Computed values

Calculations on Rh3Si4 [Pnma] with rev-vdW-DF2 yield a V/N of 14.4 A^3/atom.

Calculations on the reaction C5H13O3Si* + H* → C5H14O3Si at a full inhibitor layer of trimethoxy(propyl)silane (bound by Si(nPr)(OMe)3 + H* → SiC5H13O2* + CH4O; 2.8 per nm²) on amorphous SiO2 with 4.1 OH per nm² (1.45 nm² cell) with transition-state theory on optB88-vdW//r²SCAN+rVV10 (remark: r2SCAN+rVV10 missed its lab check on layers' densities and losses; a higher saddle may lie on the way; one patch of a glass that a learned potential made; the slab has a lower form; with estimated vibrations) yield a log10 of the forward reaction rate constant in s⁻¹, T = 250 °C of -20.2.